AuInGeSe2S2 [C2], +1.6% uniaxial strain along [100] by r2SCAN → ΔE vs. the undeformed cell 1.497 meV atom⁻¹, tension-positive uniaxial stress 1.206 GPa
Ba<sub>2</sub>O<sub>6</sub>PbTi [No. 225], (001) biaxial strain, ε<sub>∥</sub> = +3%, ε<sub>⊥</sub> = 0 by PET-OMAD-S (machine-learned potential) → ΔE vs. the undeformed cell 23.37 meV atom⁻¹, average in-plane stress (tensile positive) 8.225 GPa
AsNbTi [No. 129] by SCAN+rVV10 → heat of formation -0.54 eV atom⁻¹
Cu2AgAsSeS3 [Cm, monoclinic] by PBEsol (remark: doubtful) → power reflection coefficient at 589 nm 32.43 %, k at 589 nm 0.925
In<sub>2</sub>S<sub>3</sub> [No. 167], +3.6% shear deformation between [11-20] and [1-100] by GLLB-SC → m<sub>e</sub>* 0.12 mₑ
L12 NiPt3 [Pm-3m] by LDA (VWN) → density of states within about 0.2 eV of the Fermi energy 1.613 states/eV per atom, spin polarization near the Fermi level -41.54 %, maximum site-projected spin moment 0.673 Bohr magnetons
PtZn<sub>8</sub> [No. 139], +2% isotropic strain within the (001) plane by MACE-MPA-0 (machine-learned potential) → ΔE vs. the undeformed cell 3.626 meV atom⁻¹, average in-plane stress (tensile positive) 1.910 GPa
Cr<sub>4</sub>N [No. 221] by r2SCAN → volume 10.6 Å^3/atom
LaYSi2O7 [C2/c], C2 order with 33% unlike pairs by PBEsol → energy relative to the C2 ordering with 100% unlike pairs 20.26 meV atom⁻¹
Cd<sub>2</sub>GeP<sub>3</sub>SbSi [No. 1] by PET-MAD-S 1.6+D3(BJ) (machine-learned potential) → compression modulus 68 GPa
Ge<sub>2</sub>Nb<sub>3</sub>SiZr<sub>3</sub> [No. 189] by r2SCAN → volume 18.5 Å^3/atom
Ni5Cu3 [Cmmm] by r2SCAN+rVV10 → magnetization M 0.35 μB/atom
CH<sub>7</sub>N<sub>7</sub>O<sub>4</sub> [No. 7], under an applied pressure of 1 GPa by EV93 (remark: doubtful) → m<sub>e</sub>* 6.09 mₑ
ZrTa3Pt2Ge4 [P1], P1 order with 50% unlike pairs by HSE06 → density of states within about 0.4 eV of the Fermi energy 0.326 states/eV per atom
HfNO<sub>2</sub>Y [No. 24] by r2SCAN → m<sub>e</sub>* 0.57 mₑ
Al<sub>9</sub>Cu<sub>4</sub>NiRu<sub>2</sub> [No. 99] by PET-OMat-S (machine-learned potential) → elastic stiffness coefficient c<sub>44</sub> 50.32 GPa, ν (Hill average) 0.396, polycrystalline longitudinal sound velocity 5.347 km/s, speed of sound (shear waves, polycrystal) 2.221 km/s, Debye temperature derived from elastic moduli 313.8 K
L10 CoNi, relaxed from P4/mmm by PBEsol → heat of formation 0.01 eV atom⁻¹
Ge<sub>4</sub>Se<sub>2</sub>SnTe<sub>3</sub> [No. 160] by PBEsol → volume 25.2 Å^3/atom
InPd<sub>6</sub>V [No. 123], under an applied pressure of 2.5 GPa by MACE-MPA-0 (machine-learned potential) → volume 15.5 Å^3/atom
In<sub>2</sub>Ni<sub>3</sub> [No. 164] by MS0 → heat of formation 0.01 eV atom⁻¹
GeSb<sub>2</sub>SeTe<sub>3</sub> [No. 6], -2% isotropic strain within the (001) plane by rev-vdW-DF2 (remark: doubtful: the gap is so narrow that the bands may be crossed or inverted) → calculated minimum direct band gap 0.221 eV
Pd<sub>2</sub>PtYb [No. 123], (001) biaxial strain, ε<sub>∥</sub> = +1.6%, ε<sub>⊥</sub> = 0 by LDA+SOC (remark: doubtful: the average over energy may be far from the value at the Fermi level itself, and can even change the other way) → density of states within about 0.2 eV of the Fermi energy 4.470 states/eV per atom
As<sub>2</sub>CS<sub>3</sub>Y<sub>6</sub> [No. 12], at the lattice parameters of Y<sub>6</sub>CP<sub>2</sub>S<sub>3</sub> by r2SCAN → mean nearest-neighbor separation 2.662 Å, mean As-site bond distance (CN = 6) 2.788 Å
PtRhNiAl3 [Pmmm] by HSE06 → density of states within about 0.4 eV of the Fermi energy 0.270 states/eV per atom